{"formula": "NaYbS2", "sg": "R-3m", "xc": "r2SCAN", "remark": "4f levels left out", "mh* (harmonic average over directions) [m_0]": 0.541}